Simulation summary

According to PBEsol, ordered PbSe0.5S0.5 [P4/mmm, no. 123] (remark: doubtful: the cell and its end members may not have kept one structure) has an energy of mixing from PbS and PbSe in the Fm-3m structure of 12.94 meV/atom. At the PBE level, Pb4Se3S [Pm-3m] (remark: doubtful: the cell and its end members may not have kept one structure) shows an energy of mixing from PbS and PbSe in the Fm-3m structure of 9.107 meV/atom.